According to DFT-PBE, the (010) surface of ZrTi2N3 (#71) (film thickness 4.4 Å) (remark: doubtful: it includes the strain energy of another functional's geometry) has a surface energy of 1.2 J/m2.